Calculated properties

NbPt (P4/nmm, #129) by SevenNet-l3i5 (machine-learned potential) -> lowest zone-centre optic mode frequency (negative when imaginary) 69.36 cm⁻¹
Cd2AlBiO6 (R3, #146), same cell size and shape as Cd2GaBiO6 by r2SCAN0 -> calculated energy gap 2.70 eV